compound; space group; system; theory; result
SiC; P6̄m2; -; DFT-PBEsol; "N(E) within ~0.2 eV of EF 0.288 states/eV per atom; avg. Fermi velocity vF 10.85 10⁵ m/s"
Ga₂PAs; P3m1; -; DFT-PBEsol; cell volume per atom 21.3 A^3/atom
FeHfSr₂O₆; Fm3̄m; -; TPSS; "N(E) within ~0.2 eV of EF 0.385 states/eV per atom; spin polarization around the Fermi energy -100 %; maximum local spin moment 1.644 Bohr magnetons"
GeSe2; Ibam; on the lattice of SiSe2; PBE+D3(BJ); effective mass of electrons 0.39 m0